Relaxed structures from a DFT study of these cases:
- the reaction Al(PMe3)* + PMe3(g) → Al(PMe3)2* at a top Al atom (originally bonded to 6 F) on α-AlF3(01-12) at its sixfold site
- the reaction Al(PMe3)2* + 3 F* → Al vacancy + AlF3(PMe3)2(g) at a top Al atom (originally bonded to 6 F) on α-AlF3(01-12) at its sixfold site
- the reaction Al* + 3 F* → Al vacancy + AlF3(g) at a top Al atom (originally bonded to 6 F) on α-AlF3(01-12) at its sixfold site
- the reaction Al* + 3 F* + 2 PMe3(g) → Al vacancy + AlF3(PMe3)2(g) at a top Al atom (originally bonded to 6 F) on α-AlF3(01-12) at its sixfold site
- the vacancy left by removing a top Al atom (originally bonded to 6 F) and 3 F on α-AlF3(01-12) at its sixfold site
- the etch reaction AlF3(s) + 2 PMe3(g) → AlF3(PMe3)2(g) of bulk AlF3 (R-3c)
- a top Al atom (originally bonded to 6 F) carrying 1 PMe3 on α-AlF3(01-12) at its sixfold site
- a top Al atom (originally bonded to 6 F) carrying 2 PMe3 on α-AlF3(01-12) at its sixfold site

They can include metastable forms and reference structures, such as a clean host or a free molecule. Learned potentials proposed many of the starting structures, and made any amorphous part.

A slab (Al48C6F144H18P2), relaxed in r2SCAN+rVV10 with the first 56 atoms held:
218
Lattice="13.872 0 0 0.5614 13.8607 0 0 0 30" pbc="T T F"
F 6.68 0.451 6
F 13.616 0.451 6.001
F 3.353 3.916 6
F 10.285 3.914 6.001
F 6.958 7.379 6.001
F 13.898 7.383 6
F 3.633 10.847 6
F 10.57 10.849 6
F 1.965 0.369 7.363
F 8.901 0.369 7.363
F 3.991 1.794 7.396
F 10.927 1.794 7.397
F 5.574 3.834 7.363
F 12.509 3.834 7.362
F 0.663 5.26 7.395
F 7.6 5.259 7.396
F 2.246 7.3 7.363
F 9.181 7.299 7.362
F 4.272 8.725 7.396
F 11.207 8.725 7.395
F 5.854 10.765 7.363
F 12.791 10.765 7.363
F 0.944 12.19 7.396
F 7.88 12.19 7.396
Al 0.153 0.141 7.579
Al 7.089 0.141 7.579
Al 3.762 3.606 7.579
Al 10.697 3.606 7.58
Al 0.434 7.072 7.579
Al 7.37 7.071 7.579
Al 4.042 10.536 7.579
Al 10.978 10.537 7.579
Al 3.605 0.18 7.966
Al 10.541 0.18 7.967
Al 0.277 3.646 7.966
Al 7.214 3.645 7.967
Al 3.886 7.111 7.966
Al 10.822 7.111 7.965
Al 0.559 10.576 7.966
Al 7.494 10.576 7.966
F 6.93 1.913 8.076
F 13.866 1.913 8.076
F 2.002 3.298 8.083
F 8.938 3.297 8.086
F 3.603 5.378 8.076
F 10.539 5.378 8.075
F 5.611 6.763 8.085
F 12.546 6.763 8.082
F 7.211 8.843 8.075
F 14.147 8.843 8.077
F 2.283 10.227 8.084
F 9.219 10.228 8.083
F 3.883 12.308 8.076
F 10.819 12.308 8.077
F 5.891 13.693 8.084
F 12.827 13.693 8.084
F 4.151 3.343 9.418
F 0.815 6.805 9.422
F 7.742 6.804 9.427
F 11.34 10.234 9.425
F 4.416 10.273 9.421
F 1.13 13.731 9.414
F 8.018 13.735 9.417
F 11.066 3.373 9.459
F 3.292 0.613 9.616
F 10.234 0.595 9.616
F 6.92 4.077 9.619
F 13.834 4.088 9.606
F 3.57 7.54 9.617
F 10.513 7.492 9.63
F 7.17 11 9.609
F 14.114 11.008 9.611
F 12.427 0.613 10.784
F 2.142 4.085 10.85
F 11.484 12.368 10.778
F 5.454 0.6 10.891
F 0.699 2.027 10.876
F 7.601 2.024 10.88
F 4.275 5.497 10.888
F 5.728 7.538 10.898
F 12.667 7.515 10.887
F 7.86 8.941 10.874
F 0.949 8.953 10.868
F 2.405 11.003 10.866
F 9.332 10.974 10.904
F 4.541 12.426 10.895
F 9.081 4.066 10.962
F 11.205 5.462 11.006
Al 0.26 0.286 11.12
Al 7.231 0.273 11.137
Al 3.889 3.754 11.124
Al 0.547 7.219 11.129
Al 7.485 7.207 11.142
Al 4.148 10.684 11.13
Al 10.83 3.7 11.221
Al 11.096 10.678 11.153
Al 3.741 0.297 11.348
Al 0.427 3.757 11.314
Al 0.687 10.688 11.34
Al 7.615 10.677 11.335
Al 10.721 0.228 11.377
Al 7.359 3.746 11.354
Al 4.015 7.226 11.352
Al 10.954 7.207 11.379
F 10.454 2.006 11.618
F 3.494 2.063 11.618
F 5.595 3.434 11.61
F 12.574 3.406 11.619
F 7.092 5.514 11.613
F 14.051 5.519 11.615
F 2.263 6.902 11.622
F 9.196 6.898 11.636
F 3.759 8.987 11.621
F 10.712 8.971 11.624
F 12.822 10.341 11.607
F 5.853 10.358 11.597
F 7.365 12.434 11.602
F 14.333 12.449 11.612
F 2.546 13.845 11.633
F 9.488 13.798 11.596
F 6.904 0.745 12.857
F 13.825 0.775 12.883
F 3.577 4.225 12.868
F 7.18 7.654 12.894
F 14.104 7.711 12.869
F 10.808 11.132 12.904
F 3.842 11.156 12.879
F 11.794 13.702 12.932
F 0.872 3.513 13.031
F 10.586 4.054 13.007
F 7.93 10.351 13.047
F 4.094 0.043 13.095
F 7.699 3.51 13.083
F 4.387 6.962 13.087
F 11.335 6.994 13.119
F 1.125 10.402 13.054
F 12.965 11.041 14.296
F 8.118 12.498 14.318
F 12.708 4.171 14.358
F 0.977 5.671 14.378
F 1.161 12.583 14.351
Al 0.38 0.444 14.505
Al 7.374 0.41 14.488
F 4.265 2.17 14.451
Al 3.989 3.912 14.507
F 5.714 4.17 14.48
F 7.865 5.614 14.508
Al 0.64 7.41 14.509
Al 7.576 7.352 14.544
F 2.383 7.629 14.45
F 9.318 7.587 14.512
F 4.505 9.096 14.451
Al 4.231 10.836 14.524
F 5.971 11.035 14.475
F 2.114 0.663 14.578
F 11.377 2.018 14.616
F 11.512 9.082 14.553
Al 11.204 10.839 14.578
F 9.02 0.64 14.653
Al 10.973 3.831 14.728
Al 0.569 3.954 14.793
Al 3.944 0.406 14.924
Al 7.493 3.837 14.912
Al 4.144 7.349 14.919
Al 0.785 10.837 14.861
Al 7.763 10.788 14.86
F 0.211 2.152 15.039
Al 11.094 7.333 14.959
F 9.507 10.41 14.962
F 5.718 0.061 15.075
F 7.054 2.086 15.066
F 9.264 3.486 15.075
F 2.353 3.576 15.081
F 10.774 5.542 15.133
F 3.807 5.55 15.134
F 5.934 7.023 15.109
F 12.924 7.02 15.128
F 2.598 10.549 15.108
F 0.505 9.04 15.15
F 7.399 8.991 15.152
F 4.121 12.482 15.154
F 12.863 0.217 15.616
F 11.189 12.059 15.726
Al 11.776 1.526 16.285
F 0.323 4.29 16.43
F 3.74 0.8 16.544
F 11.382 3.292 16.494
F 7.26 4.162 16.545
F 3.865 7.728 16.524
F 7.562 11.22 16.475
F 0.513 11.303 16.456
F 10.853 7.661 16.583
H 8.869 13.097 16.586
H 7.837 0.958 16.975
H 1.579 2.464 17.14
C 8.358 0.057 17.299
H 1.502 0.704 17.381
P 10.085 0.441 17.674
C 1.276 1.677 17.82
H 10.603 11.955 18.09
H 12.263 12.509 18.08
P 13.389 1.799 18.228
H 8.461 13.568 18.227
H 13.467 4.178 18.407
C 11.26 12.756 18.424
H 9.371 2.54 18.606
H 1.859 1.758 18.739
C 9.841 1.646 19.023
C 13.189 3.381 19.093
H 14.093 13.417 19.13
H 12.156 3.533 19.401
C 13.298 0.537 19.544
H 10.773 1.936 19.5
H 11.232 12.823 19.512
H 9.178 1.216 19.776
H 12.324 0.497 20.024
H 13.836 3.397 19.972
H 0.178 0.786 20.295

A slab (Al48C6F144H18P2), relaxed in r2SCAN+rVV10 with the first 56 atoms held:
218
Lattice="13.872 0 0 0.5614 13.8607 0 0 0 30" pbc="T T F"
F 6.68 0.451 6
F 13.616 0.451 6.001
F 3.353 3.916 6
F 10.285 3.914 6.001
F 6.958 7.379 6.001
F 13.898 7.383 6
F 3.633 10.847 6
F 10.57 10.849 6
F 1.965 0.369 7.363
F 8.901 0.369 7.363
F 3.991 1.794 7.396
F 10.927 1.794 7.397
F 5.574 3.834 7.363
F 12.509 3.834 7.362
F 0.663 5.26 7.395
F 7.6 5.259 7.396
F 2.246 7.3 7.363
F 9.181 7.299 7.362
F 4.272 8.725 7.396
F 11.207 8.725 7.395
F 5.854 10.765 7.363
F 12.791 10.765 7.363
F 0.944 12.19 7.396
F 7.88 12.19 7.396
Al 0.153 0.141 7.579
Al 7.089 0.141 7.579
Al 3.762 3.606 7.579
Al 10.697 3.606 7.58
Al 0.434 7.072 7.579
Al 7.37 7.071 7.579
Al 4.042 10.536 7.579
Al 10.978 10.537 7.579
Al 3.605 0.18 7.966
Al 10.541 0.18 7.967
Al 0.277 3.646 7.966
Al 7.214 3.645 7.967
Al 3.886 7.111 7.966
Al 10.822 7.111 7.965
Al 0.559 10.576 7.966
Al 7.494 10.576 7.966
F 6.93 1.913 8.076
F 13.866 1.913 8.076
F 2.002 3.298 8.083
F 8.938 3.297 8.086
F 3.603 5.378 8.076
F 10.539 5.378 8.075
F 5.611 6.763 8.085
F 12.546 6.763 8.082
F 7.211 8.843 8.075
F 14.147 8.843 8.077
F 2.283 10.227 8.084
F 9.219 10.228 8.083
F 3.883 12.308 8.076
F 10.819 12.308 8.077
F 5.891 13.693 8.084
F 12.827 13.693 8.084
F 4.151 3.344 9.42
F 0.817 6.802 9.42
F 7.741 6.804 9.428
F 11.336 10.238 9.431
F 4.418 10.272 9.419
F 1.133 13.727 9.408
F 8.017 13.737 9.419
F 11.066 3.371 9.458
F 3.288 0.615 9.615
F 10.229 0.593 9.616
F 6.921 4.074 9.621
F 13.837 4.091 9.605
F 3.572 7.539 9.617
F 10.513 7.494 9.63
F 7.175 10.999 9.61
F 14.11 11.013 9.608
F 12.425 0.61 10.773
F 11.48 12.369 10.785
F 5.452 0.601 10.883
F 0.7 2.027 10.861
F 7.601 2.024 10.888
F 2.145 4.085 10.855
F 4.277 5.497 10.893
F 5.73 7.537 10.901
F 12.669 7.514 10.881
F 7.86 8.941 10.876
F 0.949 8.953 10.857
F 2.406 11.004 10.856
F 9.333 10.975 10.918
F 4.54 12.428 10.892
F 9.08 4.065 10.961
F 11.206 5.462 11.001
Al 0.258 0.287 11.108
Al 7.227 0.273 11.139
Al 3.891 3.754 11.128
Al 0.548 7.219 11.126
Al 7.487 7.206 11.143
Al 4.148 10.684 11.126
Al 10.83 3.7 11.22
Al 11.097 10.679 11.165
Al 3.74 0.298 11.346
Al 0.428 3.754 11.314
Al 0.688 10.688 11.331
Al 7.615 10.676 11.339
Al 10.718 0.229 11.378
Al 7.361 3.746 11.359
Al 4.016 7.226 11.354
Al 10.956 7.207 11.377
F 10.455 2.006 11.617
F 3.495 2.063 11.62
F 5.598 3.434 11.615
F 12.575 3.404 11.616
F 7.094 5.513 11.616
F 14.053 5.517 11.614
F 2.264 6.903 11.621
F 9.199 6.897 11.635
F 3.758 8.987 11.619
F 10.715 8.97 11.629
F 12.825 10.341 11.607
F 5.852 10.358 11.595
F 7.362 12.435 11.603
F 14.336 12.451 11.609
F 2.544 13.848 11.632
F 9.484 13.801 11.602
F 6.878 0.746 12.858
F 13.814 0.79 12.864
F 3.584 4.22 12.877
F 7.183 7.649 12.896
F 14.107 7.718 12.86
F 10.819 11.134 12.924
F 3.838 11.156 12.872
F 11.801 13.706 12.931
F 0.882 3.488 13.028
F 10.574 4.059 13.003
F 1.135 10.398 13.04
F 4.099 0.046 13.093
F 7.703 3.513 13.094
F 4.384 6.961 13.089
F 11.346 6.99 13.113
F 7.926 10.351 13.051
F 12.716 4.176 14.293
F 0.99 5.674 14.319
F 12.972 11.056 14.275
F 8.089 12.503 14.321
F 1.183 12.578 14.337
F 4.51 9.093 14.444
Al 0.381 0.439 14.471
Al 7.363 0.409 14.484
F 2.107 0.681 14.529
F 4.257 2.172 14.474
Al 3.987 3.915 14.52
F 5.718 4.16 14.511
F 7.874 5.611 14.527
Al 0.644 7.404 14.499
Al 7.586 7.352 14.545
F 2.386 7.63 14.469
F 9.326 7.587 14.493
F 11.519 9.081 14.546
Al 4.23 10.832 14.516
F 5.965 11.034 14.468
F 9.014 0.632 14.599
F 11.39 2.033 14.608
Al 11.219 10.833 14.606
Al 10.994 3.842 14.718
Al 0.565 3.972 14.781
Al 0.788 10.828 14.838
Al 3.926 0.405 14.92
Al 7.51 3.834 14.925
Al 4.152 7.351 14.923
Al 7.757 10.79 14.866
Al 11.103 7.335 14.953
F 9.507 10.439 14.962
F 5.7 0.083 15.099
F 0.202 2.149 15.065
F 7.072 2.083 15.082
F 9.289 3.489 15.1
F 2.344 3.589 15.092
F 10.789 5.546 15.133
F 3.811 5.553 15.142
F 5.942 7.021 15.104
F 12.932 7.012 15.125
F 0.498 9.037 15.125
F 2.6 10.537 15.098
F 4.111 12.481 15.141
F 7.409 8.99 15.155
F 12.849 0.194 15.545
F 11.256 11.951 15.856
Al 11.892 1.578 16.261
F 0.26 4.385 16.383
F 0.524 11.273 16.436
F 3.636 0.784 16.536
F 11.498 3.328 16.475
F 3.889 7.732 16.53
F 7.532 11.225 16.475
F 7.289 4.146 16.566
F 10.846 7.673 16.57
H 9.168 13.015 16.562
H 7.85 0.785 16.872
H 1.888 2.108 17.16
C 9.051 13.848 17.25
H 1.71 13.499 17.642
P 10.101 0.688 17.683
H 9.003 2.782 18.044
P 13.619 1.515 18.13
C 1.335 2.384 18.055
H 1.186 3.459 18.076
H 13.99 12.907 18.067
H 11.445 12.361 18.178
H 8.604 13.47 18.171
C 0.867 13.651 18.322
C 9.612 2.131 18.679
C 11.289 13.251 18.791
H 1.916 2.048 18.918
H 10.467 2.707 19.023
H 1.233 13.49 19.338
H 12.222 13.511 19.28
H 9.014 1.81 19.533
H 10.533 13.04 19.549
H 12.781 3.139 19.687
C 13.009 2.074 19.755
H 12.12 1.544 20.087
H 13.802 1.933 20.491

A slab (Al48C6F144H18P2), relaxed in r2SCAN+rVV10 with the first 56 atoms held:
218
Lattice="13.872 0 0 0.5614 13.8607 0 0 0 30" pbc="T T F"
F 6.68 0.451 6
F 13.616 0.451 6.001
F 3.353 3.916 6
F 10.285 3.914 6.001
F 6.958 7.379 6.001
F 13.898 7.383 6
F 3.633 10.847 6
F 10.57 10.849 6
F 1.965 0.369 7.363
F 8.901 0.369 7.363
F 3.991 1.794 7.396
F 10.927 1.794 7.397
F 5.574 3.834 7.363
F 12.509 3.834 7.362
F 0.663 5.26 7.395
F 7.6 5.259 7.396
F 2.246 7.3 7.363
F 9.181 7.299 7.362
F 4.272 8.725 7.396
F 11.207 8.725 7.395
F 5.854 10.765 7.363
F 12.791 10.765 7.363
F 0.944 12.19 7.396
F 7.88 12.19 7.396
Al 0.153 0.141 7.579
Al 7.089 0.141 7.579
Al 3.762 3.606 7.579
Al 10.697 3.606 7.58
Al 0.434 7.072 7.579
Al 7.37 7.071 7.579
Al 4.042 10.536 7.579
Al 10.978 10.537 7.579
Al 3.605 0.18 7.966
Al 10.541 0.18 7.967
Al 0.277 3.646 7.966
Al 7.214 3.645 7.967
Al 3.886 7.111 7.966
Al 10.822 7.111 7.965
Al 0.559 10.576 7.966
Al 7.494 10.576 7.966
F 6.93 1.913 8.076
F 13.866 1.913 8.076
F 2.002 3.298 8.083
F 8.938 3.297 8.086
F 3.603 5.378 8.076
F 10.539 5.378 8.075
F 5.611 6.763 8.085
F 12.546 6.763 8.082
F 7.211 8.843 8.075
F 14.147 8.843 8.077
F 2.283 10.227 8.084
F 9.219 10.228 8.083
F 3.883 12.308 8.076
F 10.819 12.308 8.077
F 5.891 13.693 8.084
F 12.827 13.693 8.084
F 4.151 3.343 9.42
F 0.817 6.802 9.419
F 7.741 6.804 9.428
F 11.336 10.238 9.43
F 4.418 10.272 9.419
F 1.133 13.727 9.408
F 8.017 13.737 9.419
F 11.066 3.371 9.458
F 3.288 0.615 9.615
F 10.229 0.593 9.616
F 6.921 4.074 9.621
F 13.837 4.091 9.605
F 3.572 7.539 9.617
F 10.513 7.494 9.629
F 7.175 10.999 9.61
F 14.11 11.013 9.607
F 12.424 0.61 10.773
F 11.48 12.369 10.784
F 5.451 0.601 10.882
F 0.7 2.026 10.861
F 7.601 2.024 10.889
F 2.145 4.085 10.854
F 4.277 5.496 10.892
F 5.729 7.537 10.902
F 12.669 7.514 10.88
F 7.86 8.941 10.877
F 0.95 8.953 10.856
F 2.406 11.004 10.856
F 9.333 10.975 10.918
F 4.54 12.428 10.892
F 9.08 4.065 10.96
F 11.206 5.462 11.001
Al 0.257 0.287 11.108
Al 7.226 0.274 11.139
Al 3.891 3.754 11.127
Al 0.548 7.219 11.125
Al 7.487 7.207 11.143
Al 4.148 10.685 11.127
Al 10.83 3.701 11.22
Al 11.097 10.68 11.164
Al 3.74 0.299 11.346
Al 0.428 3.754 11.314
Al 0.688 10.688 11.331
Al 7.615 10.677 11.34
Al 10.717 0.229 11.378
Al 7.361 3.746 11.36
Al 4.015 7.227 11.354
Al 10.956 7.207 11.377
F 10.455 2.006 11.616
F 3.495 2.063 11.62
F 5.598 3.434 11.616
F 12.574 3.404 11.616
F 7.095 5.513 11.616
F 14.053 5.517 11.614
F 2.264 6.903 11.621
F 9.199 6.898 11.635
F 3.758 8.987 11.62
F 10.715 8.97 11.628
F 12.826 10.341 11.606
F 5.852 10.358 11.595
F 7.361 12.435 11.603
F 14.335 12.451 11.609
F 2.544 13.848 11.633
F 9.483 13.801 11.603
F 6.876 0.747 12.858
F 13.813 0.791 12.864
F 3.584 4.221 12.877
F 7.183 7.65 12.895
F 14.108 7.72 12.86
F 10.819 11.135 12.923
F 3.839 11.157 12.872
F 11.8 13.706 12.931
F 0.881 3.488 13.027
F 10.573 4.058 13.003
F 1.135 10.398 13.039
F 4.1 0.048 13.094
F 7.704 3.513 13.095
F 4.383 6.96 13.089
F 11.347 6.99 13.112
F 7.925 10.353 13.052
F 12.716 4.178 14.291
F 0.992 5.675 14.314
F 12.973 11.056 14.273
F 8.09 12.504 14.323
F 1.184 12.579 14.336
F 4.511 9.094 14.441
Al 0.382 0.44 14.472
Al 7.362 0.411 14.484
F 2.105 0.684 14.526
F 4.257 2.172 14.477
Al 3.987 3.917 14.52
F 5.717 4.161 14.508
F 7.876 5.611 14.525
Al 0.644 7.404 14.498
Al 7.586 7.353 14.545
F 2.387 7.631 14.47
F 9.327 7.588 14.491
F 11.521 9.08 14.542
Al 4.23 10.832 14.516
F 5.966 11.035 14.473
F 9.014 0.634 14.596
F 11.393 2.035 14.611
Al 11.22 10.832 14.604
Al 10.996 3.843 14.718
Al 0.565 3.975 14.779
Al 0.789 10.829 14.836
Al 3.926 0.407 14.919
Al 7.511 3.836 14.925
Al 4.152 7.351 14.922
Al 7.758 10.791 14.867
Al 11.104 7.335 14.951
F 9.508 10.438 14.96
F 5.7 0.085 15.101
F 7.072 2.084 15.084
F 0.201 2.152 15.067
F 9.291 3.49 15.102
F 2.344 3.59 15.091
F 10.789 5.549 15.133
F 3.81 5.554 15.143
F 5.943 7.02 15.102
F 12.933 7.012 15.125
F 0.498 9.038 15.125
F 2.601 10.537 15.098
F 4.109 12.482 15.139
F 7.41 8.99 15.156
F 12.854 0.196 15.549
F 11.258 11.95 15.854
Al 11.905 1.585 16.264
F 0.259 4.391 16.381
F 0.523 11.274 16.434
F 3.631 0.782 16.536
F 11.502 3.334 16.474
F 3.893 7.734 16.529
F 7.538 11.226 16.477
F 7.287 4.15 16.564
F 10.847 7.676 16.568
H 9.189 13.017 16.56
H 7.87 0.784 16.878
H 1.898 2.143 17.164
C 9.071 13.845 17.252
H 1.758 13.535 17.647
P 10.122 0.682 17.687
H 14.034 12.918 18.028
P 13.635 1.527 18.13
C 1.344 2.41 18.061
H 9.013 2.766 18.075
H 1.186 3.484 18.086
H 11.484 12.356 18.155
H 8.625 13.462 18.172
C 0.898 13.666 18.309
C 9.635 2.116 18.698
C 11.321 13.237 18.778
H 1.926 2.074 18.923
H 10.489 2.698 19.035
H 1.243 13.494 19.331
H 12.253 13.5 19.269
H 10.569 13.011 19.536
H 9.05 1.786 19.559
H 12.791 3.131 19.706
C 13.024 2.067 19.761
H 12.138 1.529 20.089
H 13.82 1.921 20.494

A slab (Al48C6F144H18P2), relaxed in r2SCAN+rVV10 with the first 56 atoms held:
218
Lattice="13.872 0 0 0.5614 13.8607 0 0 0 30" pbc="T T F"
F 6.68 0.451 6
F 13.616 0.451 6.001
F 3.353 3.916 6
F 10.285 3.914 6.001
F 6.958 7.379 6.001
F 13.898 7.383 6
F 3.633 10.847 6
F 10.57 10.849 6
F 1.965 0.369 7.363
F 8.901 0.369 7.363
F 3.991 1.794 7.396
F 10.927 1.794 7.397
F 5.574 3.834 7.363
F 12.509 3.834 7.362
F 0.663 5.26 7.395
F 7.6 5.259 7.396
F 2.246 7.3 7.363
F 9.181 7.299 7.362
F 4.272 8.725 7.396
F 11.207 8.725 7.395
F 5.854 10.765 7.363
F 12.791 10.765 7.363
F 0.944 12.19 7.396
F 7.88 12.19 7.396
Al 0.153 0.141 7.579
Al 7.089 0.141 7.579
Al 3.762 3.606 7.579
Al 10.697 3.606 7.58
Al 0.434 7.072 7.579
Al 7.37 7.071 7.579
Al 4.042 10.536 7.579
Al 10.978 10.537 7.579
Al 3.605 0.18 7.966
Al 10.541 0.18 7.967
Al 0.277 3.646 7.966
Al 7.214 3.645 7.967
Al 3.886 7.111 7.966
Al 10.822 7.111 7.965
Al 0.559 10.576 7.966
Al 7.494 10.576 7.966
F 6.93 1.913 8.076
F 13.866 1.913 8.076
F 2.002 3.298 8.083
F 8.938 3.297 8.086
F 3.603 5.378 8.076
F 10.539 5.378 8.075
F 5.611 6.763 8.085
F 12.546 6.763 8.082
F 7.211 8.843 8.075
F 14.147 8.843 8.077
F 2.283 10.227 8.084
F 9.219 10.228 8.083
F 3.883 12.308 8.076
F 10.819 12.308 8.077
F 5.891 13.693 8.084
F 12.827 13.693 8.084
F 4.148 3.341 9.417
F 0.81 6.804 9.424
F 7.742 6.804 9.424
F 11.338 10.239 9.431
F 4.418 10.272 9.418
F 1.13 13.731 9.413
F 8.011 13.741 9.419
F 11.066 3.376 9.464
F 3.306 0.616 9.618
F 10.237 0.597 9.613
F 6.911 4.082 9.613
F 13.831 4.076 9.611
F 3.565 7.541 9.615
F 10.516 7.489 9.633
F 7.174 11.006 9.607
F 14.116 11.002 9.612
F 12.425 0.606 10.789
F 2.132 4.076 10.846
F 11.502 12.368 10.789
F 5.466 0.609 10.936
F 0.694 2.022 10.891
F 7.599 2.027 10.878
F 9.079 4.075 10.947
F 4.271 5.496 10.882
F 5.724 7.54 10.888
F 12.666 7.515 10.897
F 0.95 8.944 10.878
F 7.861 8.945 10.855
F 2.408 10.999 10.857
F 9.339 10.981 10.916
F 4.547 12.428 10.889
F 11.201 5.462 11.023
Al 0.262 0.279 11.12
Al 7.241 0.272 11.145
Al 3.88 3.755 11.122
Al 0.545 7.212 11.135
Al 7.481 7.216 11.137
Al 4.151 10.683 11.127
Al 10.823 3.703 11.231
Al 11.103 10.679 11.164
Al 3.743 0.296 11.349
Al 0.42 3.752 11.33
Al 7.355 3.756 11.338
Al 4.013 7.225 11.35
Al 0.693 10.68 11.341
Al 7.618 10.677 11.332
Al 10.723 0.23 11.367
Al 10.95 7.209 11.386
F 10.442 2.008 11.612
F 3.492 2.06 11.619
F 5.591 3.44 11.607
F 12.565 3.404 11.631
F 7.085 5.523 11.604
F 14.047 5.515 11.617
F 2.263 6.896 11.622
F 9.19 6.906 11.637
F 3.759 8.986 11.62
F 10.712 8.973 11.63
F 12.83 10.332 11.608
F 5.854 10.359 11.593
F 7.362 12.436 11.595
F 14.336 12.44 11.611
F 2.549 13.839 11.629
F 9.499 13.783 11.574
F 7.019 0.746 12.889
F 13.804 0.751 12.871
F 3.534 4.228 12.856
F 7.164 7.681 12.883
F 14.104 7.68 12.885
F 10.833 11.137 12.92
F 3.838 11.16 12.872
F 10.571 4.041 13.031
F 7.93 10.325 13.036
F 11.732 13.735 12.951
F 4.101 0.035 13.093
F 0.848 3.529 13.056
F 7.734 3.532 13.053
F 4.388 6.954 13.083
F 11.329 6.989 13.125
F 1.147 10.392 13.05
F 8.075 12.493 14.195
F 5.688 4.184 14.345
F 12.99 11.017 14.269
F 4.256 2.171 14.43
F 12.685 4.142 14.405
F 2.374 7.599 14.436
F 4.494 9.092 14.436
F 1.155 12.574 14.371
Al 0.332 0.428 14.501
F 2.088 0.66 14.525
Al 3.968 3.912 14.488
F 0.945 5.648 14.486
F 7.851 5.644 14.455
Al 0.629 7.391 14.532
Al 7.567 7.385 14.533
F 9.309 7.607 14.492
F 11.506 9.078 14.55
Al 4.228 10.834 14.516
F 5.962 11.033 14.463
Al 7.326 0.369 14.556
Al 11.23 10.832 14.603
F 11.214 2.005 14.672
Al 10.943 3.837 14.767
Al 7.445 3.879 14.849
Al 7.768 10.818 14.838
Al 3.906 0.411 14.903
Al 0.547 3.916 14.855
Al 4.137 7.345 14.913
Al 0.793 10.82 14.859
F 0.17 2.12 15.018
F 7.041 2.113 14.967
Al 11.077 7.341 14.963
F 9.513 10.463 14.953
F 5.684 0.056 15.097
F 9.215 3.54 15.127
F 2.345 3.559 15.09
F 3.813 5.541 15.14
F 5.932 7.046 15.109
F 12.902 7.03 15.148
F 2.602 10.538 15.11
F 4.101 12.484 15.146
F 10.76 5.553 15.152
F 0.515 9.027 15.159
F 7.407 9.021 15.164
F 8.829 0.425 15.292
F 12.727 0.204 15.504
F 11.313 11.956 15.832
Al 11.678 1.505 16.331
F 7.564 11.334 16.427
F 3.735 0.822 16.52
F 11.42 3.3 16.525
F 0.322 4.142 16.514
F 7.092 4.245 16.454
F 3.845 7.736 16.512
F 0.542 11.285 16.459
F 10.808 7.681 16.579
H 1.33 0.145 16.906
H 7.681 1.589 16.975
H 1.593 1.918 16.994
H 9.383 12.703 17.251
C 1.234 1.042 17.521
H 8.531 2.951 17.68
C 8.311 1.891 17.797
P 9.837 0.927 17.891
P 13.406 1.241 18.097
H 13.889 12.717 18.113
C 9.92 13.063 18.126
H 10.797 12.43 18.251
H 1.88 0.873 18.384
H 7.772 1.744 18.735
H 13.924 3.441 18.777
C 13.746 13.475 18.892
H 9.276 12.997 19.006
C 13.591 2.56 19.329
H 12.767 13.324 19.336
H 10.464 2.59 19.522
C 10.334 1.508 19.556
H 0.64 13.338 19.657
H 12.665 2.798 19.842
H 11.232 1.049 19.952
H 0.479 2.274 20.058
H 9.508 1.285 20.233
